DFT results

When RbLiOsCl6 (space group P312) is calculated with r2SCAN+rVV10, the electron effective mass is 9.10 electron masses. When hexagonal SnNb4B2As (space group P-6m2, hexagonal) is calculated with r2SCAN, the mean interband ε2 from 800 to 2500 nm is 28. We ran r2SCAN shifted to the HSE06 gap on monoclinic InPdRbF6 (space group C2, monoclinic) and found that its onset of direct absorption at 1 per μm is 3.63 eV, its calculated onset above band gap is 0.04 eV, its onset of direct absorption at 10 per μm is 6.35 eV, its direct absorption at 589 nm is 0.00 per μm and its efficiency of an ideal solar cell 0.5 μm thick by direct absorption is 0.3 %. We ran r2SCAN on rhombohedral Mn2Hf (space group R-3m, rhombohedral) and found that its mean Bader charge (Hf) is 1.18 e and its mean Bader charge (Mn) is -0.59 e.